Computed values

r2SCAN+rVV10 predicts that AlMe3 adsorbed on TiN(111), with a full layer of O in the places of the next N (molecular adsorption, coverage 1.08 nm⁻²) (remark: an idealized termination; at best metastable, as a reacted form is lower in r2SCAN+rVV10; a bond of the surface opens) has a d_min(C_ads-Ti_surf) of 2.14 Å, a d_min(Al_ads-O_surf) of 1.89 Å, a largest change in d(Al–C) from the free to the adsorbed molecule of 0.333 Å and a largest change in d(C–H) from the free to the adsorbed molecule of 0.012 Å.